Computed values

compound, symmetry, system, functional, remark, result
HfMoPdZr, P4mm, -, SevenNet-0 (machine-learned potential), doubtful: it relaxed to a cell whose proportions differ from the given one's by over 8%, lowest zone-centre optic mode frequency (negative when imaginary) 75.11 cm⁻¹
WC-type NNb, -, uniaxial strain ε = -2% along [11-20], PET-OMat-S (machine-learned potential), -, lowest zone-centre optic mode frequency (negative when imaginary) 520.5 cm⁻¹
Cd2CoNi, P4/mmm, -, r²SCAN, -, lowest zone-centre optic mode frequency (negative when imaginary) 61.81 cm⁻¹
MgZnZr, P4/nmm, (001)-plane biaxial strain: +1.2%, HSE, -, lowest zone-centre optic mode frequency (negative when imaginary) 84.38 cm⁻¹
AlN2Sc, R-3m, -, GGA-PBEsol, -, lowest zone-centre optic mode frequency (negative when imaginary) 217.2 cm⁻¹; mean phonon thermal conductivity κph at a temperature of 300 K 27.14 W/m·K; lattice contribution to the thermal conductivity normal to the c axis at room temperature 26.98 W/m·K; lattice thermal conductivity κL along c at room temperature 27.46 W/m·K; mean κ_lat of the monoisotopic crystal at room temperature 27.15 W/m·K
Al3CuTi2, R-3m, (11-20)-plane biaxial strain: +1.5%, MACE-MPA-0 (machine-learned potential), -, lowest zone-centre optic mode frequency (negative when imaginary) 85.16 cm⁻¹
Cu2S4SnZn, I-4, -, r²SCAN, -, lowest zone-centre optic mode frequency (negative when imaginary) 77.14 cm⁻¹
InRh2Y2, Immm, -, HSE, -, lowest zone-centre optic mode frequency (negative when imaginary) 79.88 cm⁻¹
Mn2N, P63/mmc, "+3.6% biaxial strain in the (0001) plane, other dimensions held", MACE-MPA-0 (machine-learned potential), -, lowest zone-centre optic mode frequency (negative when imaginary) 94.74 cm⁻¹
Ba4Au2AsP, P2/m, -, PET-MAD-S 1.6 (machine-learned potential), -, lowest zone-centre optic mode frequency (negative when imaginary) 27.51 cm⁻¹; mean phonon thermal conductivity κph at a temperature of 300 K 1.135 W/m·K; mean κ_lat of the monoisotopic crystal at room temperature 1.135 W/m·K
GaO3Si, P-31m, -, PET-OMat-S (machine-learned potential), -, lowest zone-centre optic mode frequency (negative when imaginary) 177.2 cm⁻¹; mean phonon thermal conductivity κph at a temperature of 300 K 35.58 W/m·K; lattice contribution to the thermal conductivity normal to the c axis at room temperature 41.02 W/m·K; lattice thermal conductivity κL along c at room temperature 24.71 W/m·K; mean κ_lat of the monoisotopic crystal at room temperature 36.05 W/m·K
CuCdAlSe3, Cm, -, GGA-PBEsol, -, lowest zone-centre optic mode frequency (negative when imaginary) 45.36 cm⁻¹; mean phonon thermal conductivity κph at a temperature of 300 K 4.877 W/m·K; mean κ_lat of the monoisotopic crystal at room temperature 4.927 W/m·K